Computed values

Formula; Symmetry; Theory; Calculated DD-RSH-CAM direct–fundamental gap difference Eg,dir − Eg [eV]
Rb2SbBrCl4; Cm, no. 8; DD-RSH-CAM with spin-orbit coupling; 0.27